NbCr3C4 [Pm-3m]
functional: AM05
remark: doubtful: it includes the strain energy of another functional's geometry
ΔE_mix vs. Fm-3m NbC and Fm-3m CrC: 132.0 meV atom⁻¹